DFT results

Calculations on the reaction Mo((CH3)3CN)2* + O* → Mo(CH3C(CH2)(CH3)N)((CH3)3CN)* + OH* on Mo(110) with rev-vdW-DF2 (remark: this method puts whole depositions too far uphill; a ligand is bound by another atom than usual) yield a ΔE_rxn (species adsorbed separately) of 0.42 eV.
Calculations on the reaction NH3* → NH2* + H* on Ru(0001) precovered with 1.3 chd per nm² (1.59 nm² cell, chd: 1,3-cyclohexadiene) with optB88-vdW//rev-vdW-DF2 (remark: not checked against measurements; the search may have missed a lower arrangement of the layer) yield a ΔE_rxn (species adsorbed separately) of -0.17 eV.
With HSE06-D3(BJ)//r²SCAN+rVV10, we obtain for the reaction O-H* + Ru(PhEt)(Et-chd) → O-Ru(PhEt)(Et-chd·H)* (Ru(PhEt)(Et-chd) = (1-ethyl-1,4-cyclohexadiene)(ethylbenzene)ruthenium) on methylated amorphous SiO2 (a model of SiOCH), with 2.8 Si-CH3 and 1.4 OH per nm² (1.45 nm² cell) (remark: not checked against measurements; one patch of a glass that a learned potential made; the slab may have a lower form) an adsorbed-product state energy with respect to the isolated reactants of -0.52 eV.
Calculations on the reaction Mo(CO)6 → MoC6O6(NH2)* (in which the surface's Si-N bond parts, with what it took from the surface in brackets) at a full inhibitor layer of HCOOH (bound by HCOOH + NH2* → CHO2* + NH3; 4.3 per nm²), less one molecule per cell, on a-Si₃N₄ surface bearing 4.3 NH₂ groups and 4.3 NH groups per nm² (1.16 nm² periodic slab model) with optB88-vdW//r²SCAN+rVV10 (remark: not checked against measurements; its edge-sharing tetrahedra may be unusually reactive; one patch of a glass that a learned potential made; the slab has a lower form) yield an adsorbed-product state energy with respect to the isolated reactants of -0.85 eV.
With ωB97M-V//r²SCAN+rVV10, we obtain for the reaction Hf(NMe2)4 → HfC8H24N4(H)* (in which the surface's O-H bond parts, with what it took from the surface in brackets; Hf(NMe2)4 = tetrakis(dimethylamido)hafnium) at a full inhibitor layer of ethanol (bound by EtOH + OH* → C2H5O* + H2O; 5.9 per nm²), less one molecule per cell, on amorphous HfO₂ surface bearing 6.7 OH groups per nm² (1.19 nm² periodic slab model) (remark: not checked against measurements; a product has no bond to the surface, and might desorb; one patch of a glass that a learned potential made) an adsorbed-product state energy with respect to the isolated reactants of -0.27 eV.
Calculations on the reaction cyclo[C(CCH)CCHCHCH]* → cyclo[C(CC)CCHCHCH]* + H* on Al/Ir-terminated IrAl(110) with optB88-vdW//rev-vdW-DF2 (remark: not checked against measurements) yield a ΔE_rxn (species adsorbed separately) of 0.39 eV.
With RPBE//rev-vdW-DF2, we obtain for the fragmentation of adsorbed CH₂CCH into CH₂ and CHC adspecies on Si-terminated NiSi₂(111) (remark: not checked against measurements) a ΔE_rxn (species adsorbed separately) of 1.05 eV.
With r²SCAN+rVV10//rev-vdW-DF2, we obtain for HCl* + * → Cl* + H* on Si-terminated tetragonal MoSi₂(112), with * a surface site (remark: not checked against measurements) a ΔE_rxn (species adsorbed separately) of -1.94 eV.
With optB88-vdW//r²SCAN+rVV10, we obtain for the reaction [C5H7O2]* + MoCl5 → Cl* + [C5H7O2]MoCl4* at a full inhibitor layer of acetylacetone (enol) (bound by Hacac → C5H7O2* + ½ H2; 2.7 per nm²) on Co (0001), bare (1.47 nm² periodic slab model) (remark: not checked against measurements) an adsorbed-product state energy with respect to the isolated reactants of -1.49 eV.
With rev-vdW-DF2, we obtain for COH_ads → OH_ads + C_ads on RhSi(011) (MnP prototype, Si surface termination, Miller indices for b < a < c) (remark: not checked against measurements) a ΔE_rxn (species adsorbed separately) of -0.88 eV.
Calculations on the surface reaction CH₃CH₂CHC(a) → CH₃CHCHC(a) + H(a) on the Si termination of TiSi(210) (unit cell axes b < c < a) with RPBE//rev-vdW-DF2 (remark: not checked against measurements) yield a ΔE_rxn (species adsorbed separately) of 0.08 eV.
With rev-vdW-DF2, we obtain for the surface reaction H₂O* + Cl* → HCl* + OH* on the Si-terminated (111) surface of C54 TiSi₂ (remark: not checked against measurements) a ΔE_rxn (species adsorbed separately) of 0.27 eV.